formula	space group	method	volume [Å³ per atom]
NiH$_{4}$I$_{2}$O$_{10}$·6H$_{2}$O	P2$_{1}$/c, #14	r2SCAN+rVV10	8.7